First-principles data

Formula & Space group & System & Theory & Remark & Substitutional energy [eV] \\
\hline
MoCoNi3Si7 & R3m & Ge substituting for Si (site 5 of 7), 1 in 21 & PET-OMat-S (machine-learned potential) & - & 0.43 \\
CoAgAl₂ & No. 123 & Au at the Ag position (Au_{Ag}), (001) biaxial strain ε∥ = -3% (ordered-cell indexing), 1 of 8 sublattice sites & PET-OMat-S (machine-learned potential) & - & -0.54 \\
TaVC₂ & No. 166 & Mo at the Ta position (Mo_{Ta}), site fraction 1/7 & LDA & doubtful: it includes the strain energy of another functional's geometry & 1.40 \\
GaAlPAs & Pmm2 & Zn substituting for Ga, 1 in 8 & PBEsol & - & 0.86 \\
ordered MoSe₀.₅Te₁.₅ & No. 156 & As at the Te position (As_{Te}) (site 3 of 3), site fraction 1/12 & LDA & doubtful: it includes the strain energy of another functional's geometry & 0.67 \\
RuO2 & P42/mnm & P substituting for O, 1 in 16 & SevenNet-l3i5 (machine-learned potential) & - & 2.54 \\
ordered RuGe₀.₂₅Si₀.₇₅ & No. 146 & Co at the Ru position (Co_{Ru}) (next to 1 Ge, 6 Ru and 6 Si), site fraction 1/16 & PBEsol & - & 0.39 \\
Ti2TaWN4 & P3m1 & O substituting for N (next to 3 Ti and 3 W), 1 in 16 & PBEsol & - & -0.54 \\
NbMoS₂Se₂ & No. 156 & Sb at the Mo position (Sb_{Mo}), site fraction 1/4 & SCAN & doubtful: it includes the strain energy of another functional's geometry & 4.29 \\
NaAg₂ & No. 227 & W at the Na position (W_{Na}), site fraction 1/8 & PBEsol & doubtful: it includes the strain energy of another functional's geometry & 5.50 \\
Y₃C₂I & No. 164 & N at the C position (N_{C}), site fraction 1/8 & revPBE & doubtful: it includes the strain energy of another functional's geometry & -2.14 \\
Zn₂Al₅ & No. 12 & Ni at the Zn position (Ni_{Zn}), site fraction 1/10 & r²SCAN+rVV10 & doubtful: it includes the strain energy of another functional's geometry & -0.92 \\
BiSbTe₃ & - & Se at the Te position (Se_{Te}) (next to 2 Bi and 1 Sb) in a sheet, site fraction 1/12 & PET-OMat-S (machine-learned potential) & - & -0.19 \\
Mg2HfSiAs4 & I-4 & Al substituting for Si, 1 in 4 & PBEsol & - & 0.34 \\
Ta₂O₅ (tantalum(V) oxide) & No. 12 & F at the O position (F_{O}) (site 2 of 3), site fraction 1/20 & SCAN & doubtful: it includes the strain energy of another functional's geometry & 1.37 \\
HgP₄ & No. 14 & Se at the P position (Se_{P}) (next to 2 P), site fraction 1/24 & PBEsol+D3(BJ) & doubtful: it includes the strain energy of another functional's geometry & 0.52 \\
δ-AuSn & P63/mmc & Bi substituting for Sn, 1 in 16 & TPSS & doubtful: it includes the strain energy of another functional's geometry & 0.35 \\
Ge2InSbSe5 & P3m1 & Si substituting for Sb, 1 in 4 & rev-vdW-DF2 & doubtful & 0.12 \\
ordered Al₀.₂₅Ga₀.₇₅As & No. 221 & Hg at the Al position (Hg_{Al}), site fraction 1/4 & PBEsol & - & 1.03 \\
alpha-quartz GeO2 & P3121 & N substituting for O, 1 in 18 & PBEsol & doubtful: it includes the strain energy of another functional's geometry & 4.34 \\
Pt4SSe7 & Pm & Fe substituting for Pt (site 3 of 3), 1 in 8 & r²SCAN+rVV10 & - & 0.94 \\
Ge₂SiN₄ & No. 122 & Sb at the Ge position (Sb_{Ge}), site fraction 1/8 & rSCAN & doubtful: it includes the strain energy of another functional's geometry & 3.64 \\
alpha-cristobalite silicon(IV) oxide & - & Ge at the Si position (Ge_{Si}), site fraction 1/8 & PBEsol & doubtful: it includes the strain energy of another functional's geometry & 3.50 \\
TiAs (titanium monoarsenide) & No. 194 & Hf at the Ti position (Hf_{Ti}), site fraction 1/16 & PET-MAD-S 1.6 (machine-learned potential) & - & -0.07 \\